Computed values

DFT-HSE06 predicts that an Al atom (bonded to 1 O at 1.77 Å, 1 F at 1.79 Å and 2 N at 1.86 to 1.89 Å; bonded to the added F; 0.6 Å into the Al0.25Ga0.75N from the interface at the Ga face (0001) of Al0.25Ga0.75N) at an N vacancy with added F (charge 0; 0.6 Å into the Al0.25Ga0.75N from the interface at the Ga face (0001) of Al0.25Ga0.75N) in a stack of Al2O3 on Al0.25Ga0.75N(0001) (remark: one small model of the interface; the glass has partly ordered) has a q_IAO(Al) in the ground state of 1.23 e.

DFT-HSE06 gives an Al atom (bonded to 4 N at 1.89 to 1.91 Å; 3.9 Å from the defect's centre; 1.6 Å into the Al0.25Ga0.75N from the interface at the Ga face (0001) of GaN) at interstitial H (charge +1; 0.2 Å into the Al0.25Ga0.75N from the interface at the Ga face (0001) of GaN) in a stack of fully strained Al0.25Ga0.75N epilayer on GaN(0001) (remark: one small model of the interface; the alloy is an ordered stand-in) a q_IAO(Al) in the ground state of 1.08 e.